Relaxed structures from a DFT study of Hf on La's site next to Y on La's site in La2O3 (P-3m1)

They can include metastable forms and reference structures, such as a clean host or a free molecule. Learned potentials proposed many of the starting structures, and made any amorphous part.

A periodic cell (HfLa46O72Y, charge +1), relaxed in HSE06:
120
Lattice="0 13.5758 0 11.757 -6.7879 0 0 -6.7879 -12.2783" pbc="T T T"
O 0.354 -4.722 -11.569
O 3.559 -4.695 -11.523
O 1.929 6.063 -11.5
O 0.009 2.276 -11.39
O 3.915 2.304 -11.404
O 9.835 -7.975 -11.317
O 5.823 -7.887 -11.278
O 7.798 -4.556 -11.327
O 1.967 -1.169 -11.34
O 5.859 -1.143 -11.347
O 9.844 -1.114 -11.256
O 7.898 2.254 -11.298
La 5.751 -5.605 -10.757
La 0.049 -2.4 -10.753
La 3.912 -2.341 -10.778
La 0.072 4.544 -10.763
La 3.82 4.582 -10.77
La 7.801 -9.034 -10.712
La 9.803 -5.673 -10.72
La 7.849 -2.272 -10.711
La 1.973 1.122 -10.742
La 5.874 1.152 -10.725
La 9.95 1.17 -10.73
Hf 1.931 -5.62 -10.506
O 1.958 3.566 -9.375
O 10.125 -10.349 -9.264
O 3.501 -6.515 -9.313
O 1.887 -3.819 -9.329
O 5.681 -3.476 -9.345
O 0.363 7.126 -9.288
O 7.873 -6.835 -9.162
O 9.823 -3.44 -9.199
O 0.053 0.038 -9.159
O 3.885 0.063 -9.207
O 5.855 3.382 -9.212
O 7.825 -0.039 -9.126
La 9.879 -7.962 -7.749
La 7.835 -4.627 -7.716
La 3.854 -4.521 -7.669
La 11.72 -4.492 -7.695
La 9.712 -1.188 -7.697
La 5.849 -1.13 -7.746
La 1.951 -0.99 -7.666
La 7.9 2.156 -7.725
La 3.967 2.316 -7.699
La 5.99 5.582 -7.698
La 1.945 5.779 -7.689
Y 0.039 9.044 -7.645
O 5.827 -5.716 -7.103
O 9.82 -5.691 -7.052
O 7.799 -2.35 -7.122
O 0.101 -2.343 -7.112
O 3.849 -2.236 -7.09
O 11.75 -2.208 -7.094
O 5.88 1.129 -7.064
O 9.935 1.096 -7.124
O 1.968 1.243 -7.059
O 7.908 4.431 -7.142
O 3.927 4.601 -7.099
O 1.885 8.025 -6.926
O 9.79 -7.982 -5.374
O 5.914 -1.173 -5.368
O 7.814 -4.586 -5.286
O 9.736 -1.161 -5.295
O 7.893 2.198 -5.309
O 11.715 2.28 -5.264
O 5.963 5.617 -5.296
O 1.962 5.745 -5.3
O 3.944 -4.513 -5.214
O 11.745 -4.5 -5.188
O 1.954 -1.023 -5.216
O 3.942 2.299 -5.21
La 11.753 -9.041 -4.624
La 5.868 -5.699 -4.613
La 9.786 -5.741 -4.611
La 7.813 -2.327 -4.615
La 3.942 -2.217 -4.616
La 5.906 1.074 -4.614
La 9.834 1.098 -4.62
La 7.881 4.45 -4.62
La 0.032 4.59 -4.621
La 3.9 4.598 -4.624
La 1.936 7.988 -4.575
La 1.975 1.219 -4.548
O 4.236 -0.146 -3.171
O 1.974 3.727 -3.193
O 11.438 -6.955 -3.136
O 11.714 -0.014 -3.095
O 4.001 6.751 -3.082
O 1.93 10.236 -3.085
O 5.909 -3.358 -3.046
O 9.731 -3.393 -3
O 7.792 -0.035 -3.028
O 5.958 3.375 -3.024
O 9.766 3.392 -3.047
O 7.881 6.741 -3.04
O 1.963 1.141 -1.976
La 11.724 -4.521 -1.667
La 1.936 -1.134 -1.636
La 5.874 -1.119 -1.558
La 3.943 2.276 -1.65
La 1.965 5.636 -1.564
La 3.941 9.065 -1.551
La 7.865 -4.513 -1.511
La 9.782 -1.157 -1.521
La 7.828 2.259 -1.526
La 11.739 2.261 -1.54
La 5.91 5.652 -1.54
La 9.797 5.663 -1.542
O 11.754 -2.306 -0.881
O 3.862 -2.242 -0.871
O 9.794 1.11 -0.859
O 3.944 4.492 -0.876
O 1.97 7.917 -0.923
O 5.895 7.93 -0.868
O 0.032 11.31 -0.852
O 9.834 -5.629 -0.836
O 7.819 -2.26 -0.808
O 5.833 1.167 -0.837
O 7.852 4.514 -0.813

A periodic cell (HfLa46O72Y, net moment 1 μB), relaxed in HSE06:
120
Lattice="0 13.5758 0 11.757 -6.7879 0 0 -6.7879 -12.2783" pbc="T T T"
O 3.519 -4.758 -11.588
O 0.339 -4.713 -11.539
O 1.952 6.063 -11.527
O 9.847 -7.94 -11.356
O 0.016 2.32 -11.401
O 3.919 2.322 -11.396
O 5.845 -7.9 -11.265
O 7.835 -4.619 -11.333
O 1.973 -1.154 -11.331
O 5.795 -1.093 -11.333
O 9.808 -1.114 -11.262
O 7.884 2.238 -11.343
La 5.727 -5.567 -10.808
La 0.039 -2.36 -10.776
La 3.919 -2.445 -10.826
La 7.76 -2.315 -10.751
La 1.973 1.139 -10.75
La 9.91 1.172 -10.769
La 0.076 4.598 -10.777
La 3.826 4.606 -10.773
La 7.845 -9.044 -10.71
La 9.834 -5.655 -10.733
La 5.869 1.156 -10.725
Hf 1.946 -5.642 -10.525
O 1.968 -3.839 -9.367
O 1.959 3.612 -9.373
O 10.004 -10.266 -9.342
O 3.506 -6.525 -9.333
O 5.715 -3.492 -9.274
O 0.369 7.037 -9.336
O 9.773 -3.451 -9.179
O 0.05 0.081 -9.185
O 7.936 -6.88 -9.099
O 7.762 -0.026 -9.121
O 3.875 0.165 -9.129
O 5.931 3.365 -9.147
La 9.85 -7.905 -7.725
La 7.824 -4.62 -7.724
La 3.895 -4.532 -7.662
La 11.709 -4.467 -7.694
La 9.668 -1.196 -7.714
La 5.832 -1.122 -7.737
La 1.968 -0.933 -7.665
La 7.828 2.175 -7.681
La 3.963 2.307 -7.68
La 6.006 5.567 -7.666
La 1.96 5.746 -7.685
La 0.027 9.056 -7.664
O 5.84 -5.748 -7.076
O 7.78 -2.346 -7.11
O 0.095 -2.238 -7.085
O 3.831 -2.241 -7.099
O 11.725 -2.185 -7.113
O 9.826 1.081 -7.083
O 3.941 4.602 -7.083
O 9.816 -5.659 -7.029
O 5.864 1.127 -7
O 1.952 1.279 -7.045
O 7.925 4.444 -7.049
O 1.953 7.987 -6.9
O 5.904 -1.179 -5.36
O 9.807 -7.937 -5.322
O 7.804 -4.58 -5.283
O 9.705 -1.146 -5.3
O 1.956 5.737 -5.298
O 3.965 -4.529 -5.2
O 11.741 -4.485 -5.221
O 1.963 -0.992 -5.222
O 7.85 2.225 -5.216
O 3.924 2.296 -5.202
O 11.715 2.287 -5.198
O 5.952 5.591 -5.231
La 5.881 -5.716 -4.583
La 9.794 -5.681 -4.59
La 7.804 -2.321 -4.614
La 0.021 -2.216 -4.603
La 3.92 -2.221 -4.62
La 5.86 1.063 -4.556
La 9.794 1.095 -4.588
La 7.922 4.491 -4.583
La 0.005 4.593 -4.626
La 3.872 4.574 -4.581
La 1.959 7.97 -4.556
La 1.964 1.251 -4.502
O 4.206 -0.237 -3.191
O 1.853 3.736 -3.244
O 11.567 -6.855 -3.107
O 11.69 -0.027 -3.085
O 3.94 6.744 -3.073
O 7.914 6.769 -3.059
O 1.956 10.267 -3.104
O 5.919 -3.395 -3.017
O 9.745 -3.4 -3.043
O 7.801 -0.061 -3.03
O 9.797 3.475 -3.045
O 5.774 3.296 -2.908
O 2.141 1.254 -1.907
La 5.877 -1.167 -1.556
La 1.996 -1.056 -1.649
La 0.051 2.27 -1.649
La 1.924 5.651 -1.577
La 7.857 -4.535 -1.527
La 9.774 -1.137 -1.539
Y 4.05 2.317 -1.504
La 7.746 2.266 -1.483
La 11.73 2.31 -1.55
La 5.841 5.571 -1.489
La 9.811 5.679 -1.545
La 3.941 9.062 -1.549
O 11.739 -2.306 -0.865
O 3.862 -2.248 -0.859
O 5.776 1.071 -0.901
O 9.788 1.147 -0.896
O 3.813 4.448 -0.938
O 7.876 4.545 -0.851
O 1.954 7.941 -0.927
O 5.878 7.899 -0.888
O 0.058 11.361 -0.869
O 9.86 -5.616 -0.848
O 7.843 -2.278 -0.815

A periodic cell (HfLa46O72Y, charge -1), relaxed in HSE06:
120
Lattice="0 13.5758 0 11.757 -6.7879 0 0 -6.7879 -12.2783" pbc="T T T"
O 3.484 -4.787 -11.594
O 0.333 -4.722 -11.535
O 1.947 6.05 -11.526
O 9.845 -7.953 -11.355
O 0.018 2.318 -11.402
O 3.913 2.319 -11.4
O 5.842 -7.926 -11.278
O 7.861 -4.672 -11.29
O 1.957 -1.154 -11.334
O 5.771 -1.056 -11.286
O 7.885 2.232 -11.344
O 9.807 -1.118 -11.239
La 3.936 -2.483 -10.855
La 5.708 -5.548 -10.838
La 0.041 -2.369 -10.776
La 7.699 -2.359 -10.767
La 1.976 1.131 -10.753
La 9.904 1.163 -10.768
La 0.069 4.595 -10.775
La 3.823 4.605 -10.778
La 7.841 -9.048 -10.711
La 9.851 -5.672 -10.735
La 5.867 1.168 -10.722
Hf 1.935 -5.655 -10.52
O 1.953 -3.863 -9.36
O 1.963 3.61 -9.364
O 9.998 -10.271 -9.332
O 3.49 -6.542 -9.328
O 5.724 -3.5 -9.277
O 0.349 7.016 -9.335
O 9.789 -3.48 -9.159
O 0.056 0.074 -9.183
O 7.947 -6.933 -9.073
O 7.747 0.001 -9.093
O 3.86 0.206 -9.104
O 5.931 3.365 -9.133
La 5.827 -1.121 -7.751
La 9.841 -7.923 -7.719
La 7.824 -4.633 -7.739
La 3.894 -4.545 -7.674
La 11.699 -4.476 -7.697
La 9.658 -1.205 -7.741
La 1.964 -0.934 -7.674
La 7.821 2.163 -7.666
La 3.956 2.301 -7.665
La 6.009 5.554 -7.657
La 1.956 5.732 -7.683
La 0.021 9.044 -7.662
O 5.839 -5.762 -7.084
O 7.773 -2.354 -7.135
O 0.096 -2.253 -7.09
O 3.824 -2.249 -7.123
O 11.718 -2.191 -7.123
O 9.82 1.074 -7.081
O 3.937 4.599 -7.063
O 9.811 -5.676 -7.032
O 5.856 1.123 -6.977
O 1.948 1.277 -7.034
O 7.92 4.429 -7.02
O 1.952 7.974 -6.904
O 5.896 -1.194 -5.376
O 9.807 -7.946 -5.321
O 7.799 -4.588 -5.303
O 9.696 -1.154 -5.327
O 1.945 5.726 -5.299
O 3.965 -4.54 -5.223
O 11.732 -4.493 -5.236
O 1.957 -0.998 -5.239
O 7.844 2.21 -5.19
O 3.92 2.291 -5.176
O 11.71 2.271 -5.206
O 5.947 5.584 -5.212
La 5.879 -5.721 -4.578
La 9.785 -5.687 -4.594
La 7.803 -2.326 -4.627
La 0.018 -2.231 -4.604
La 3.906 -2.234 -4.639
La 11.744 -2.209 -4.637
La 9.789 1.077 -4.585
La 7.924 4.484 -4.562
La 3.86 4.575 -4.565
La 1.964 7.961 -4.561
La 5.855 1.038 -4.542
La 1.953 1.242 -4.496
O 1.798 3.728 -3.258
O 4.188 -0.295 -3.215
O 11.591 -6.847 -3.115
O 9.739 -3.404 -3.067
O 7.8 -0.138 -3.07
O 11.663 -0.036 -3.089
O 9.841 3.498 -3.066
O 3.897 6.768 -3.105
O 7.951 6.789 -3.082
O 1.954 10.258 -3.129
O 5.918 -3.438 -3.026
O 5.785 3.3 -2.906
O 2.159 1.254 -1.904
La 2.011 -1.05 -1.654
La 5.875 -1.213 -1.565
La 0.072 2.266 -1.65
La 11.712 2.313 -1.552
La 1.887 5.66 -1.582
La 3.94 9.038 -1.553
La 7.856 -4.56 -1.531
La 9.758 -1.142 -1.543
Y 4.097 2.34 -1.475
La 9.831 5.684 -1.542
La 7.689 2.286 -1.435
La 5.832 5.506 -1.443
O 3.746 4.474 -0.984
O 3.852 -2.268 -0.863
O 11.72 -2.318 -0.862
O 5.773 0.992 -0.949
O 9.779 1.142 -0.903
O 7.924 4.569 -0.866
O 1.942 7.947 -0.933
O 5.875 7.884 -0.889
O 0.067 11.359 -0.869
O 9.868 -5.615 -0.848
O 7.847 -2.302 -0.818

A periodic cell (HfLa46O72Y, charge +1), relaxed in DD-r2SCAN (22.5% exact exchange):
120
Lattice="0 13.59 0 11.7693 -6.795 0 0 -6.795 -12.2225" pbc="T T T"
O 0.354 -4.726 -11.508
O 3.548 -4.697 -11.453
O 1.923 6.079 -11.431
O 9.837 -7.975 -11.257
O 7.799 -4.55 -11.272
O 1.962 -1.17 -11.281
O 5.857 -1.139 -11.287
O 0.003 2.286 -11.328
O 3.91 2.312 -11.342
O 5.82 -7.888 -11.227
O 9.85 -1.105 -11.208
O 7.897 2.266 -11.244
La 7.803 -9.037 -10.654
La 9.804 -5.671 -10.662
La 5.757 -5.608 -10.694
La 0.041 -2.394 -10.692
La 3.909 -2.335 -10.715
La 7.853 -2.264 -10.653
La 1.967 1.127 -10.683
La 5.875 1.159 -10.668
La 9.947 1.177 -10.672
La 0.06 4.555 -10.7
La 3.822 4.592 -10.707
Hf 1.924 -5.623 -10.462
O 3.503 -6.524 -9.263
O 1.871 -3.825 -9.27
O 5.702 -3.466 -9.285
O 1.953 3.554 -9.308
O 10.105 -10.344 -9.212
O 9.832 -3.422 -9.169
O 3.884 0.048 -9.17
O 5.846 3.403 -9.18
O 0.351 7.139 -9.236
O 7.853 -6.821 -9.139
O 0.044 0.028 -9.127
O 7.84 -0.022 -9.104
La 9.882 -7.966 -7.723
La 7.829 -4.614 -7.691
La 11.734 -4.49 -7.666
La 9.725 -1.173 -7.671
La 5.847 -1.127 -7.718
La 7.906 2.175 -7.701
La 3.956 2.323 -7.67
La 5.977 5.603 -7.672
La 3.847 -4.525 -7.63
La 1.945 -1 -7.638
La 1.939 5.787 -7.648
Y 0.038 9.054 -7.605
O 5.825 -5.711 -7.07
O 0.09 -2.346 -7.081
O 7.806 -2.334 -7.098
O 3.849 -2.238 -7.059
O 11.754 -2.207 -7.062
O 9.94 1.11 -7.093
O 7.902 4.454 -7.119
O 3.923 4.609 -7.066
O 9.82 -5.687 -7.038
O 5.882 1.14 -7.047
O 1.962 1.235 -7.031
O 1.879 8.032 -6.882
O 9.794 -7.979 -5.348
O 7.815 -4.576 -5.263
O 5.91 -1.163 -5.339
O 9.744 -1.149 -5.268
O 7.892 2.215 -5.286
O 5.956 5.634 -5.267
O 1.956 5.747 -5.258
O 3.94 -4.514 -5.177
O 11.753 -4.503 -5.169
O 1.949 -1.03 -5.187
O 3.936 2.303 -5.189
O 11.723 2.285 -5.231
La 11.755 -9.048 -4.596
La 5.871 -5.694 -4.582
La 9.788 -5.732 -4.592
La 7.818 -2.314 -4.591
La 3.94 -2.217 -4.587
La 5.905 1.088 -4.594
La 9.833 1.109 -4.592
La 7.878 4.47 -4.596
La 0.016 4.593 -4.591
La 3.902 4.6 -4.594
La 1.97 1.215 -4.518
La 1.931 7.994 -4.534
O 4.212 -0.127 -3.151
O 1.968 3.706 -3.163
O 11.465 -6.942 -3.12
O 11.72 -0.011 -3.068
O 3.988 6.763 -3.057
O 1.928 10.243 -3.062
O 5.906 -3.355 -3.032
O 9.74 -3.384 -3.006
O 7.796 -0.02 -3.021
O 5.95 3.391 -3.024
O 9.775 3.407 -3.034
O 7.88 6.763 -3.034
O 1.958 1.143 -1.933
La 11.736 -4.522 -1.663
La 1.932 -1.128 -1.629
La 3.933 2.281 -1.642
La 1.96 5.646 -1.555
La 7.864 -4.511 -1.509
La 5.871 -1.112 -1.547
La 9.789 -1.149 -1.517
La 7.828 2.269 -1.521
La 11.746 2.271 -1.534
La 5.904 5.664 -1.534
La 9.803 5.677 -1.533
La 3.934 9.08 -1.546
O 11.756 -2.303 -0.874
O 3.861 -2.238 -0.864
O 9.795 1.121 -0.856
O 3.942 4.501 -0.868
O 1.963 7.929 -0.915
O 5.894 7.944 -0.867
O 9.835 -5.626 -0.836
O 7.821 -2.253 -0.809
O 5.833 1.176 -0.832
O 7.853 4.529 -0.815
O 0.024 11.329 -0.846

A periodic cell (HfLa46O72Y, charge -1), relaxed in DD-r2SCAN (22.5% exact exchange):
120
Lattice="0 13.59 0 11.7693 -6.795 0 0 -6.795 -12.2225" pbc="T T T"
O 3.483 -4.797 -11.534
O 0.336 -4.734 -11.468
O 1.947 6.057 -11.458
O 9.856 -7.966 -11.297
O 1.962 -1.163 -11.278
O 7.894 2.241 -11.291
O 0.022 2.316 -11.342
O 3.915 2.322 -11.344
O 5.846 -7.926 -11.231
O 7.874 -4.672 -11.233
O 5.779 -1.053 -11.229
O 9.82 -1.119 -11.198
La 5.721 -5.551 -10.78
La 3.944 -2.483 -10.795
La 7.846 -9.053 -10.657
La 9.859 -5.679 -10.678
La 0.042 -2.369 -10.712
La 7.714 -2.354 -10.715
La 1.98 1.128 -10.697
La 5.874 1.171 -10.67
La 9.905 1.16 -10.706
La 0.062 4.592 -10.712
La 3.837 4.607 -10.714
Hf 1.938 -5.665 -10.478
O 9.983 -10.276 -9.271
O 3.498 -6.551 -9.279
O 1.956 -3.87 -9.308
O 1.967 3.583 -9.299
O 0.347 7.019 -9.281
O 5.747 -3.495 -9.215
O 9.816 -3.462 -9.136
O 0.054 0.049 -9.15
O 7.783 0.008 -9.079
O 3.87 0.181 -9.074
O 5.917 3.387 -9.116
O 7.942 -6.922 -9.05
La 9.851 -7.934 -7.693
La 7.827 -4.629 -7.715
La 11.725 -4.482 -7.669
La 9.681 -1.2 -7.715
La 5.834 -1.124 -7.729
La 3.896 -4.553 -7.635
La 1.968 -0.951 -7.649
La 7.84 2.176 -7.645
La 3.953 2.305 -7.643
La 6.004 5.571 -7.635
La 1.959 5.737 -7.642
La 0.025 9.047 -7.623
O 5.847 -5.761 -7.05
O 0.092 -2.26 -7.059
O 3.835 -2.256 -7.089
O 7.79 -2.347 -7.111
O 11.734 -2.198 -7.088
O 9.822 -5.679 -7.017
O 5.868 1.128 -6.971
O 9.83 1.079 -7.047
O 1.952 1.261 -7.011
O 7.918 4.445 -7.002
O 3.941 4.602 -7.034
O 1.954 7.977 -6.861
O 5.903 -1.189 -5.351
O 9.815 -7.954 -5.294
O 7.811 -4.586 -5.28
O 9.713 -1.152 -5.296
O 1.949 5.726 -5.257
O 3.968 -4.547 -5.184
O 11.75 -4.505 -5.214
O 1.96 -1.013 -5.212
O 7.852 2.222 -5.176
O 3.924 2.29 -5.168
O 11.725 2.272 -5.167
O 5.949 5.595 -5.189
La 9.798 -5.69 -4.577
La 7.813 -2.322 -4.607
La 0.017 -2.235 -4.578
La 3.917 -2.238 -4.611
La 11.755 -2.219 -4.608
La 9.793 1.084 -4.551
La 5.89 -5.726 -4.547
La 5.862 1.051 -4.527
La 1.965 1.232 -4.469
La 7.922 4.493 -4.536
La 3.873 4.57 -4.535
La 1.965 7.963 -4.52
O 4.172 -0.265 -3.203
O 1.811 3.701 -3.236
O 11.615 -6.854 -3.099
O 9.758 -3.404 -3.061
O 7.814 -0.114 -3.058
O 11.682 -0.038 -3.065
O 3.912 6.77 -3.076
O 7.945 6.801 -3.071
O 1.959 10.261 -3.101
O 5.92 -3.428 -3.022
O 9.84 3.485 -3.048
O 5.784 3.306 -2.919
O 2.158 1.249 -1.868
La 5.88 -1.205 -1.559
La 2.01 -1.053 -1.644
La 0.076 2.265 -1.643
La 1.893 5.661 -1.573
La 3.94 9.052 -1.552
La 7.866 -4.562 -1.529
La 9.775 -1.144 -1.537
Y 4.092 2.336 -1.473
La 11.728 2.311 -1.549
La 9.841 5.689 -1.533
La 7.704 2.287 -1.438
La 5.835 5.52 -1.444
O 5.778 0.999 -0.952
O 3.752 4.472 -0.985
O 3.86 -2.266 -0.858
O 11.734 -2.324 -0.855
O 9.79 1.14 -0.899
O 7.931 4.577 -0.876
O 5.883 7.898 -0.89
O 1.946 7.95 -0.93
O 0.065 11.366 -0.864
O 9.875 -5.62 -0.846
O 7.854 -2.299 -0.823

A periodic cell (HfLa46O72Y, charge +1), relaxed in r2SCAN:
120
Lattice="0 13.632 0 11.8057 -6.816 0 0 -6.816 -12.2535" pbc="T T T"
O 0.356 -4.741 -11.541
O 3.558 -4.711 -11.486
O 1.928 6.099 -11.462
O 0.002 2.293 -11.358
O 3.923 2.32 -11.373
O 9.868 -8 -11.285
O 5.839 -7.914 -11.251
O 7.823 -4.566 -11.3
O 1.968 -1.172 -11.308
O 5.875 -1.142 -11.315
O 7.923 2.271 -11.273
O 9.879 -1.11 -11.233
La 7.83 -9.067 -10.678
La 9.835 -5.689 -10.688
La 5.772 -5.625 -10.72
La 0.042 -2.404 -10.717
La 3.921 -2.343 -10.741
La 7.875 -2.274 -10.677
La 1.973 1.134 -10.709
La 5.893 1.163 -10.694
La 9.981 1.181 -10.697
La 0.061 4.57 -10.725
La 3.832 4.607 -10.732
Hf 1.929 -5.639 -10.489
O 3.513 -6.541 -9.285
O 1.876 -3.836 -9.293
O 5.715 -3.48 -9.314
O 1.959 3.566 -9.339
O 0.354 7.164 -9.258
O 10.141 -10.379 -9.243
O 7.883 -6.843 -9.156
O 9.861 -3.438 -9.19
O 3.896 0.055 -9.192
O 5.865 3.407 -9.2
O 0.044 0.034 -9.145
O 7.861 -0.022 -9.12
La 9.912 -7.989 -7.744
La 7.854 -4.631 -7.712
La 3.859 -4.539 -7.651
La 11.768 -4.505 -7.687
La 9.754 -1.177 -7.694
La 5.865 -1.129 -7.739
La 1.95 -1.002 -7.661
La 7.929 2.179 -7.722
La 3.97 2.33 -7.692
La 5.996 5.62 -7.695
La 1.945 5.807 -7.671
Y 0.039 9.083 -7.624
O 5.843 -5.729 -7.087
O 9.851 -5.705 -7.052
O 0.09 -2.353 -7.101
O 7.829 -2.344 -7.117
O 3.861 -2.244 -7.078
O 11.791 -2.213 -7.082
O 5.899 1.143 -7.061
O 9.971 1.114 -7.112
O 7.927 4.465 -7.138
O 3.935 4.624 -7.086
O 1.968 1.242 -7.048
O 1.886 8.059 -6.898
O 9.825 -8.005 -5.362
O 5.929 -1.168 -5.353
O 7.839 -4.592 -5.275
O 9.773 -1.154 -5.283
O 7.917 2.22 -5.298
O 5.975 5.651 -5.282
O 1.962 5.766 -5.273
O 3.953 -4.527 -5.189
O 11.788 -4.516 -5.181
O 1.955 -1.031 -5.204
O 3.949 2.312 -5.201
O 11.758 2.293 -5.244
La 11.792 -9.075 -4.607
La 9.818 -5.752 -4.6
La 5.889 -5.713 -4.593
La 7.841 -2.322 -4.601
La 3.951 -2.222 -4.597
La 5.923 1.09 -4.603
La 9.864 1.112 -4.602
La 7.903 4.483 -4.606
La 0.017 4.609 -4.602
La 3.914 4.616 -4.605
La 1.976 1.22 -4.534
La 1.938 8.02 -4.542
O 4.226 -0.129 -3.161
O 1.974 3.722 -3.174
O 11.498 -6.966 -3.129
O 11.756 -0.012 -3.078
O 4.001 6.783 -3.067
O 1.933 10.277 -3.071
O 5.925 -3.362 -3.037
O 9.766 -3.393 -3.009
O 7.818 -0.024 -3.027
O 5.972 3.403 -3.028
O 9.804 3.419 -3.041
O 7.906 6.779 -3.04
O 1.964 1.148 -1.94
La 11.771 -4.535 -1.67
La 1.937 -1.131 -1.633
La 5.891 -1.117 -1.552
La 3.946 2.289 -1.647
La 1.966 5.665 -1.56
La 3.947 9.11 -1.552
La 7.889 -4.525 -1.515
La 9.818 -1.154 -1.522
La 7.852 2.276 -1.527
La 11.782 2.279 -1.54
La 5.923 5.68 -1.54
La 9.831 5.693 -1.539
O 11.793 -2.31 -0.877
O 3.872 -2.244 -0.866
O 9.825 1.124 -0.86
O 3.954 4.516 -0.87
O 1.969 7.955 -0.919
O 5.912 7.969 -0.871
O 9.866 -5.644 -0.838
O 7.845 -2.261 -0.808
O 5.851 1.179 -0.835
O 7.877 4.541 -0.814
O 0.024 11.364 -0.847

A periodic cell (HfLa46O72Y, net moment 1 μB), relaxed in r2SCAN:
120
Lattice="0 13.632 0 11.8057 -6.816 0 0 -6.816 -12.2535" pbc="T T T"
O 3.522 -4.787 -11.568
O 0.34 -4.745 -11.507
O 1.955 6.084 -11.492
O 0.013 2.321 -11.375
O 3.929 2.327 -11.372
O 9.885 -7.981 -11.329
O 7.862 -4.638 -11.314
O 1.98 -1.171 -11.307
O 5.817 -1.105 -11.313
O 7.912 2.247 -11.32
O 5.864 -7.93 -11.248
O 9.848 -1.124 -11.245
La 5.748 -5.595 -10.777
La 3.931 -2.456 -10.793
La 7.872 -9.085 -10.684
La 9.866 -5.684 -10.708
La 0.036 -2.374 -10.743
La 7.797 -2.324 -10.722
La 1.977 1.137 -10.724
La 5.89 1.153 -10.703
La 9.94 1.168 -10.735
La 0.068 4.606 -10.741
La 3.846 4.618 -10.739
Hf 1.952 -5.672 -10.512
O 10.021 -10.309 -9.313
O 3.521 -6.556 -9.309
O 1.973 -3.863 -9.339
O 1.965 3.594 -9.343
O 0.366 7.057 -9.307
O 5.754 -3.501 -9.238
O 9.824 -3.457 -9.177
O 0.043 0.058 -9.177
O 5.933 3.389 -9.155
O 7.951 -6.895 -9.1
O 7.813 -0.023 -9.128
O 3.893 0.135 -9.128
La 9.886 -7.944 -7.723
La 7.847 -4.634 -7.722
La 11.762 -4.494 -7.691
La 9.718 -1.2 -7.712
La 5.853 -1.135 -7.738
La 1.974 -0.959 -7.666
La 7.866 2.187 -7.685
La 3.971 2.313 -7.686
La 6.016 5.597 -7.67
La 1.965 5.766 -7.669
La 3.905 -4.556 -7.645
La 0.028 9.083 -7.648
O 5.862 -5.77 -7.062
O 0.087 -2.257 -7.074
O 3.848 -2.257 -7.084
O 7.819 -2.35 -7.105
O 11.775 -2.204 -7.099
O 9.865 1.083 -7.071
O 7.945 4.467 -7.054
O 3.953 4.616 -7.079
O 9.852 -5.686 -7.03
O 5.89 1.131 -7.014
O 1.958 1.264 -7.044
O 1.959 8.011 -6.874
O 9.84 -7.975 -5.312
O 7.835 -4.597 -5.272
O 5.924 -1.183 -5.349
O 9.753 -1.155 -5.285
O 1.961 5.748 -5.273
O 3.977 -4.549 -5.174
O 11.791 -4.514 -5.212
O 1.967 -1.012 -5.21
O 7.882 2.235 -5.217
O 3.937 2.299 -5.214
O 11.762 2.289 -5.174
O 5.97 5.616 -5.226
La 5.905 -5.741 -4.567
La 9.831 -5.707 -4.583
La 7.835 -2.327 -4.604
La 0.015 -2.231 -4.588
La 3.937 -2.233 -4.602
La 5.882 1.075 -4.555
La 9.828 1.097 -4.571
La 7.941 4.507 -4.573
La 0.003 4.599 -4.609
La 3.894 4.579 -4.568
La 1.979 1.242 -4.493
La 1.964 7.992 -4.526
O 4.201 -0.198 -3.19
O 1.885 3.712 -3.232
O 11.616 -6.891 -3.101
O 11.743 -0.04 -3.071
O 3.956 6.764 -3.059
O 7.933 6.795 -3.056
O 1.963 10.297 -3.087
O 5.936 -3.397 -3.017
O 9.786 -3.414 -3.044
O 7.832 -0.055 -3.03
O 9.826 3.474 -3.037
O 5.794 3.311 -2.932
O 2.133 1.243 -1.877
La 5.898 -1.165 -1.557
La 1.993 -1.068 -1.645
La 0.047 2.267 -1.649
La 11.778 2.311 -1.555
La 1.937 5.664 -1.575
La 3.951 9.101 -1.557
La 7.886 -4.554 -1.534
La 9.818 -1.15 -1.543
Y 4.046 2.313 -1.519
La 7.783 2.269 -1.498
La 5.862 5.598 -1.502
La 9.845 5.694 -1.545
O 3.879 -2.256 -0.861
O 11.788 -2.326 -0.866
O 5.794 1.087 -0.905
O 9.825 1.143 -0.901
O 3.836 4.452 -0.937
O 7.899 4.558 -0.858
O 5.899 7.932 -0.897
O 1.961 7.964 -0.93
O 0.051 11.398 -0.868
O 9.891 -5.644 -0.85
O 7.87 -2.286 -0.822
